Ag substituting for Cr in Cr3Si [Pm-3n] (1 in 24) was studied in GGA-PBEsol, where its electronic density of states near the Fermi level (within about 0.4 eV) equals 0.755 states/eV per atom.
TaNb$_{2}$Ru$_{5}$ [Pbam] was studied in GGA-PBEsol, where its electronic density of states near the Fermi level (within about 0.4 eV) equals 0.588 states/eV per atom, its Hill shear modulus equals 97.05 GPa, its isotropic Young's modulus in the Voigt–Reuss–Hill (VRH) scheme equals 260.0 GPa, its Hill-averaged Poisson ratio equals 0.339, its isotropic aggregate V$_{P}$ equals 5.744 km s⁻¹ and its transverse elastic wave velocity in the polycrystal equals 2.833 km s⁻¹.
Within LDA, Sb replacing P (Sb$_{\mathrm{P}}$) (site 2 of 2) in Ta$_{5}$As$_{2}$P$_{3}$ [P-6m2] (1/9 substitution) is found to have an electronic density of states near the Fermi level (within about 0.4 eV) of 0.169 states/eV per atom.
Within HSE03, Pt$_{4}$CuSe$_{8}$ [R-3m] is found to have an electronic density of states near the Fermi level (within about 0.4 eV) of 0.185 states/eV per atom.
Within HSE12s, Ag replacing Ni (Ag$_{\mathrm{Ni}}$) in Ti$_{2}$Ni$_{2}$Al [P4/mbm] (1/12 substitution) is found to have an electronic density of states near the Fermi level (within about 0.4 eV) of 0.473 states/eV per atom.
Sc replacing Nb (Sc$_{\mathrm{Nb}}$) in NbMo$_{7}$ [R-3m] (1/4 substitution) was studied in r²SCAN, where its electronic density of states near the Fermi level (within about 0.4 eV) equals 0.499 states/eV per atom.
Pb replacing Sn (Pb$_{\mathrm{Sn}}$) (site 7 of 8) in Sn$_{8}$Ge$_{3}$Si$_{5}$ [Pm] (1/16 substitution) was studied in HSE, where its electronic density of states near the Fermi level (within about 0.4 eV) equals 0.069 states/eV per atom.
Within GGA-PBEsol, Ga replacing Ge (Ga$_{\mathrm{Ge}}$) in ZrCuGe [I4/mmm] (25% Ga doping) is found to have an electronic density of states near the Fermi level (within about 0.4 eV) of 0.450 states/eV per atom.
Within GGA-PBEsol, Ti replacing Co (Ti$_{\mathrm{Co}}$) in CsCl-type cobalt monosilicide (25% Ti doping) is found to have an electronic density of states near the Fermi level (within about 0.4 eV) of 0.702 states/eV per atom, a near-E$_{F}$ spin polarization of -16.02 %, a net spin magnetization integrated over the cell of 1.11 μ_B and a maximum site-projected spin moment of 0.409 μ_B.
Within HSE, a neutral Sc vacancy (V$_{\mathrm{Sc}}$) in Sc$_{2}$Ni$_{3}$Si [P6$_{3}$/mmc] (simulation box of 36 atoms) is found to have an electronic density of states near the Fermi level (within about 0.4 eV) of 0.396 states/eV per atom.
Within AM05, NbWSi$_{2}$C$_{4}$ [P3m1] is found to have an electronic density of states near the Fermi level (within about 0.4 eV) of 0.368 states/eV per atom.
Within HSE, Bi replacing Cr (Bi$_{\mathrm{Cr}}$) (site 2 of 2) in Cr$_{2}$MoVO$_{6}$ [R3] (1/8 substitution) (remark: doubtful: it relaxed to a cell whose proportions differ from the given one's by over 8%) is found to have an electronic density of states near the Fermi level (within about 0.4 eV) of 0.000 states/eV per atom, a net spin magnetization integrated over the cell of 1 μ_B and a maximum site-projected spin moment of 2.535 μ_B.
Sr substituting for Nb in A15 Nb3Pt [Pm-3n] (1 in 24) was studied in r2SCAN+D3(BJ)-ATM, where its electronic density of states near the Fermi level (within about 0.4 eV) equals 0.911 states/eV per atom.
Within HSE, Ta$_{2}$TiC$_{3}$ [P-3m1] is found to have an electronic density of states near the Fermi level (within about 0.4 eV) of 0.258 states/eV per atom.
A neutral Rh vacancy (V$_{\mathrm{Rh}}$) (4-fold site) in CaRh$_{6}$As$_{4}$ [P-6m2] (simulation box of 33 atoms) was studied in GGA-PBEsol, where its electronic density of states near the Fermi level (within about 0.4 eV) equals 0.469 states/eV per atom.
Ba2PtInO6 [Fm-3m] was studied in r2SCAN-L, where its electronic density of states near the Fermi level (within about 0.4 eV) equals 0.582 states/eV per atom.
Within HSE06+D3(BJ), ZrTi$_{4}$Se$_{10}$ [P-3m1] is found to have an electronic density of states near the Fermi level (within about 0.4 eV) of 0.124 states/eV per atom.
S replacing Te (S$_{\mathrm{Te}}$) in Sc$_{6}$CuTe$_{2}$ [P-62m] (1/6 substitution) was studied in LDA, where its electronic density of states near the Fermi level (within about 0.4 eV) equals 1.172 states/eV per atom.
Within r2SCAN+rVV10, Au replacing Ag (Au$_{\mathrm{Ag}}$) in La$_{2}$AgCu$_{3}$ [Fmmm] (1/6 substitution) is found to have an electronic density of states near the Fermi level (within about 0.4 eV) of 0.641 states/eV per atom.
Within r2SCAN+SOC, SrIr6SiAs3 [P-6m2] is found to have an electronic density of states near the Fermi level (within about 0.4 eV) of 0.398 states/eV per atom.
Within r²SCAN, Se replacing S (Se$_{\mathrm{S}}$) in Cu$_{3}$AsS$_{4}$ [P-43m] (1/16 substitution) is found to have an electronic density of states near the Fermi level (within about 0.4 eV) of 0.350 states/eV per atom.
A neutral In vacancy (V$_{\mathrm{In}}$) (site 6 of 6) in In$_{3}$N$_{2}$P [P3m1] (simulation box of 36 atoms) was studied in r2SCAN+SOC, where its electronic density of states near the Fermi level (within about 0.4 eV) equals 0.322 states/eV per atom.
TaMo10 [C2/m] was studied in LDA (VWN), where its electronic density of states near the Fermi level (within about 0.4 eV) equals 0.607 states/eV per atom.
A neutral Hf vacancy (V$_{\mathrm{Hf}}$) in HfFe$_{5}$ [F-43m] (simulation box of 24 atoms) was studied in GGA-PBEsol, where its electronic density of states near the Fermi level (within about 0.4 eV) equals 0.928 states/eV per atom, its near-E$_{F}$ spin polarization equals -5.06 %, its net spin magnetization integrated over the cell equals 39.38 μ_B and its maximum site-projected spin moment equals 2.840 μ_B.